{"formula": "rhombohedral Bi6 Ir1 O12", "sg": "R-3", "case": "(11-20) surface, Bi termination above O and BiO", "xc": "DFT-r2SCAN", "scalar surface stress ½ Tr f (positive if tensile) [N/m]": 0.4}
{"formula": "orthorhombic Ba2 N3 V1", "sg": "Cmce", "case": "La_Ba defect, 8f position, fractional coordinates 0, 0.14, 0.58, synthesis conditions most favouring the defect", "xc": "r2SCAN with HSE06 band edges", "remark": "further charges may be stable", "formation energy at the VBM for charge state +1 [eV]": -2.39, "formation energy at the VBM for charge state 0 [eV]": -0.01}